defect complex V_O + 2 H near the heterointerface of an amorphous Al$_{2}$O$_{3}$ film on amorphous InGaZnO$_{4}$ (1.2 Å deep in a-Al$_{2}$O$_{3}$, measured from interface 1) was studied in HSE06 hybrid DFT (remark: one site in one model; the passivant doesn't stay bonded at the defect; includes a wider rearrangement of the stack; an unsure charge correction; its depth differs with its charge; this method missed its lab check), where its transition level above valence band of amorphous InGaZnO4 (+4/+2) equals 2.62 eV.
Within r2SCAN meta-GGA, missing O atom with H added, near the boundary of amorphous SiO$_{2}$ on amorphous InGaZnO$_{4}$ (model 2) (1.3 Å deep in a-InGaZnO$_{4}$, measured from interface 2) (remark: one site in one model; one charge is only metastable; the glass itself may hold the carrier; the passivant doesn't stay bonded at the defect; its depth differs with its charge; the same calculation in HSE06 missed its lab check) is found to have a transition level above valence band of amorphous InGaZnO4 (+3/+1) of 2.15 eV.